Simulation summary

Calculations on a C atom (in C12H28HfO4; bonded to H, O and 2 C; one of 4 alike) of reacted Hf(OiPr)4 (split into C9H21HfO3 (on O) and C3H7O (on Si)) on non-crystalline SiO$_2$ carrying 4.1 Si-CH$_3$ terminations per nm² of surface (adsorbate coverage of 0.34 per nm²) with r²SCAN on r²SCAN+rVV10 geometries (remark: one small patch, and a learned potential made the glass; other products may be lower) yield a Q$_{Bader}$ of C (ground state) of 0.55 e, a net Bader charge of the core-ionized carbon atom, core-hole charge included of -0.53 e, a gain in QTAIM electron population of the adsorbate due to the core hole (exaggerates the charge transfer) of 0.07 and a highest minus lowest initial-state C 1s core-level shift (CLS) among like atoms of 0.57 eV.